| Crystal | Case | Method | Remark | Result |
|---|---|---|---|---|
| amorphous oxide of In and Zn in the atomic ratio 2:1 | O atom (of a hydroxyl; neighbours Zn at 2.00 Å (which has 4 O), In at 2.18 Å (6 O), In at 2.26 Å (6 O); H at 1.011 Å; 1.01 Å from the defect) at interstitial H (charge +1; as a hydroxyl; nearest metals Zn at 2.3 Å, In at 2.6 Å, In at 2.7 Å, In at 2.8 Å and In at 2.8 Å), broadened by 1 eV, energy scale aligned to the experimental peak of ZnO | r2SCAN with a full core hole | such values missed their lab check; a learned potential made the glass | O K-edge onset energy (σ = 0.25 Mb) 533.53 eV; O K-edge XAS centroid (528–548 eV) 539.60 eV; O K-edge NEXAFS peak position (1st of 2) 536.1 eV; energy of the 2nd of 2 maxima in the oxygen K-edge X-ray absorption spectrum 540.1 eV |
| the gas-phase silylation RuOF4 + SiHCl3 → RuO(SiCl3)F3 + HF | - | ωB97M-V//ωB97X-D3(BJ) | not checked against measurements | enthalpy barrier at 298 K with respect to the free reactants on the singlet potential energy surface 142.4 kJ mol⁻¹ |
| reaction Ru(C6H6)(chd)* → Ru(cyclo[CCHCHCHCHCH])(chd)* + H* on Al-terminated RuAl(100) precovered with 1.9 CH3CH(CH2)CH3 per nm² | 1.61 nm² cell, chd: 1,3-cyclohexadiene | harmonic transition-state theory on rev-vdW-DF2 | this method missed its lab check on clean surfaces' barriers; the barrier may be too low, as DFT didn't follow the whole path; may be too fast, as any rise to the separated fragments isn't counted | log10 of the forward rate coefficient in s⁻¹ at 200 °C 8.6; log10 of the forward rate coefficient in s⁻¹ at 300 °C 9.3; log10 of the forward rate coefficient in s⁻¹ at 400 °C 9.9 |
| hydroxylated wurtzite ZnO(0001) surface with 5.6 OH per nm² in bridge sites | surface Zn atom (bonded to 4 O; 1.3 Å below the adsorbate-free surface's top heavy atom; one of 3 alike) beside intact adsorbed Mo(CO)6, adsorption density 0.92 nm⁻² | r2SCAN ΔSCF on r2SCAN+rVV10 geometries | its lab check passed, but had no case like this; the slab has an unscreened polarization field; the slab's own field lowers the top's lines by roughly 0.2 eV against the substrate's; a bond of the surface opens | Zn 2p3/2 CLS relative to the substrate component 0.37 eV; initial-state contribution to the Zn 2p3/2 core-level shift relative to the substrate peak 0.11 eV |
| cyclo[C(O)CCH2CHCHCHCHCH]_ads → cyclo[C(O)CCH2CHCHCCHCH]_ads + H_ads at the rhodium (100) surface | - | RPBE//rev-vdW-DF2 | not checked against measurements | reaction energy with each species adsorbed separately -0.10 eV |
| bare monoclinic HfO2(001) | surface Hf atom (bonded to 5 O, and to F of the adsorbate; 0.9 Å below the adsorbate-free surface's top heavy atom) beside intact adsorbed SF6, coverage 0.95 per nm² | PBEsol ΔSCF on r2SCAN+rVV10 geometries | its lab check passed, but had no case like this; the surface is metastable, as it has a lower form; its calibration, in a metal, may not carry over; less sure for a transition metal in a compound | Hf 4f7/2 binding energy (referenced to the vacuum level of the adsorbate-free surface, calibrated to one measured line) 21.88 eV |
| amorphous In-Ga oxide (In:Ga = 1:2) | O atom (bonded to 1 In and 3 Ga at 1.86 to 2.32 Å), defect-free, quenched sample 6 | LAK on r2SCAN geometries | such values missed their lab check; a learned potential made the glass | C_Q (e²qQ/h) of ¹⁷O -4.30 MHz |
| hydrogen-passivated Si(100)-2×1 surface with one hydrogen atom on each dimer atom | etch step (*Si)2(*SiH)SiH + CF3(g) → (*Si)2(*SiH)Si• + CHF3(g) (CF3• taking H), simulation box with 1.18 nm² in-plane area | r2SCAN+rVV10 | not checked against measurements | adsorption energy ΔE_ads of the unreacted species (more negative = more strongly bound) -0.17 eV; overall reaction energy (isolated reactants to isolated products) -1.13 eV; E(adsorbed products) − E(separated reactants) -1.34 eV; desorption energy E_des of the volatile product 0.21 eV |